Computed values

- bare a-HfO₂ surface, surface Hf atom (bonded to 5 O, and to Br of the adsorbate; 1.7 Å below the adsorbate-free surface's top heavy atom) beside reacted HBr (split into Br (on Hf) and H (on O)), coverage 0.84 per nm²: PBEsol ΔSCF on r²SCAN+rVV10 geometries (remark: its lab check passed, but had no case like this; one small patch, and a learned potential made the glass; its calibration, in a metal, may not carry over; other products may be lower; less sure for a transition metal in a compound) Hf 4f7/2 core ionization energy (relative to the vacuum level of the surface with no adsorbate, calibrated using one experimental peak) 21.68 eV
- LiNbO3-type lithium tantalate, Ni substituting for Ta (Ni_Ta), in the growth that favours it most, with chemical potentials relative to the elements of -1.31 eV for Ni and -8.51 eV for Ta: r²SCAN with HSE06 band edges (remark: a lower state may be missing; not checked against measurements) charge-state -5 formation energy (EF at the VB maximum) 21.34 eV
- bare amorphous Al2O3, C atom (bonded to 3 H and C; one of 2 alike) of intact adsorbed acetylacetone (enol), coverage 0.90 per nm²: HSE06 ΔSCF on r²SCAN+rVV10 geometries (remark: not checked against measurements; one small patch, and a learned potential made the glass; at best metastable, as a reacted form is lower) C 1s chemical shift relative to C bonded to 3 H and C in gas-phase Hacac, mean of 2 such atoms -0.20 eV
- RuF₅* → RuF₄* + F* on RuAl(100), Al-terminated, 5.6 CH₃ nm⁻² precoverage, 1.07 nm² cell: harmonic transition-state theory on optB88-vdW//rev-vdW-DF2 (remark: the same calculation in rev-vdW-DF2 missed its lab check on clean surfaces' barriers; the layer rearranges into a higher form than its reference, and a lower one may exist) log10 kf(200 °C) in s⁻¹ 7.7, log10 kf(300 °C) in s⁻¹ 8.7, log10 kf(400 °C) in s⁻¹ 9.4, lg(k_rev/s⁻¹) at 300 °C, site-normalised, unit coverages -6.3
- SiH2I adsorbed on Si-terminated tetragonal MoSi2(112) precovered with 3.6 (Cp) per nm², 1.65 nm² cell: r²SCAN+rVV10//rev-vdW-DF2 (remark: the same calculation in rev-vdW-DF2 missed its lab check on clean surfaces; the layer rearranges into a higher form than its reference, and a lower one may exist; the search may have missed a lower arrangement of the layer) formation energy taking SiH₄(g), HI(g) and H₂(g) as reference states -0.76 eV
- a-InZnO (In:Zn = 1:3), O atom (bonded to 2 In and 2 Zn; 3.09 Å from the defect) at interstitial H (charge +1; as a hydroxyl; nearest metals Zn at 2.4 Å, In at 2.5 Å, Zn at 2.5 Å, In at 2.6 Å and Zn at 3.0 Å): HSE06 on r²SCAN geometries (remark: such values missed their lab check; a learned potential made the glass) ¹⁷O QCC (C_Q) 2.74 MHz
- amorphous SiO2 with 4.1 OH per nm², band of the Si-O stretch of OH bonded to Si (mixed with the bend of OH bonded to Si; motion of the slab's own bonds; the higher in wavenumber of 2 such; one mode per cell) at the reacting site before the step O-H* + SiMe3(NEt2) → O-SiMe2(NEt2)* + CH4, 1.5 nm² cell: rev-vdW-DF2 (remark: one small patch, and a learned potential made the glass) avg. bond length (stretching bonds) 1.607 angstrom
- a 6-atom Fe cluster on monolayer 1T-PtSe2, lowest form found, unreacted with the surface: PBEsol (remark: the same calculation in r2SCAN+rVV10 missed its lab check; a larger cell may hold a lower, longer shape; rests on an intact structure that is metastable against reacting with the surface) cluster binding energy per atom vs. separated adatoms on the surface (positive = bound) 0.94 eV, ΔE for detaching one adatom to infinite separation on the surface 1.43 eV, excess energy per atom relative to the bulk metal 1.89 eV, cohesive energy per atom of the adsorbed cluster, including its bonding to the surface, vs. free atoms (positive = bound) 3.77 eV, dissociation energy into adsorbed 3-atom and 3-atom clusters 2.28 eV
- the transition state of the gas-phase reaction Ru(dmpd)2 + Si(OH)(NH2)3 → Ru(OSi(NH2)3)(dmpd) + Hdmpd, singlet path; second reactant: a molecular model of a silanol on nitride; surface modeled: silicon nitride; Hdmpd: 2,4-dimethyl-1,3-pentadiene, dmpd: 2,4-dimethylpentadienyl: ωB97X-D3(BJ) r(Ru–C) for the bond being broken 2.15 angstrom, Mayer bond order for the Ru-C bond being cleaved 1.83, r(H–O) for the bond being broken 1.24 angstrom, Mayer bond order for the H-O bond being cleaved 0.37, bond-forming Ru···O distance 2.09 angstrom, Mayer bond order of the developing ruthenium–oxygen bond 0.32
- Ni/Ti(0001) (single adatom, 3% biaxial compression): RPBE (remark: not checked against measurements; probably depends on the cell's size; the clean slab's structure differs between functionals) minimum activation energy for surface diffusion by hopping 0.153 eV
- hexagonal indium phosphide (InP) in P6₃mc, wurtzite structure, in tension along [0001], other stresses relaxed: r²SCAN tensile stress (true) at 15% extension 12.6 GPa, tensile stress (true) at 16% extension 12.6 GPa, tensile stress (true) at 17.5% extension 12.5 GPa, tensile stress (true) at 20% extension 11.3 GPa
- wurtzite GaN with Sr on 12.5% of the cation sites and Sn on 12.5% of the cation sites, stress-free, one quasi-random Ga36Sr6Sn6N48 cell, lowest unconstrained path found for polarization reversal in 48 formula units: r²SCAN (remark: not checked against measurements) ferroelectric switching energy barrier 76.4 meV per formula unit